First-principles data

Q: What does HSE06 give for PbGe12Si11O48 (space group No. 1)?
A: The computed band gap is 4.49 eV.

Task: estimate the HSE06 result for Zn3Ta2O8 (zinc tantalum oxide) (space group No. 15).
Answer: net moment 0.00 μB per atom